{"formula": "LiMgBN₂", "sg": "I4̄m2", "xc": "TASK", "calculated difference between the minimum direct gap and the fundamental gap with the TASK functional [eV]": 1.13}
{"formula": "AgGaSnS₄", "sg": "I4̄", "xc": "TASK", "calculated difference between the minimum direct gap and the fundamental gap with the TASK functional [eV]": 0.06}
{"formula": "AgGaSiSe₄", "sg": "Pc", "xc": "TASK", "calculated difference between the minimum direct gap and the fundamental gap with the TASK functional [eV]": 0.13}
{"formula": "SrOI₂", "sg": "R3m", "xc": "TASK", "calculated difference between the minimum direct gap and the fundamental gap with the TASK functional [eV]": 0.34}
{"formula": "BeV₂O₆", "sg": "C2", "xc": "TASK", "calculated difference between the minimum direct gap and the fundamental gap with the TASK functional [eV]": 0.05}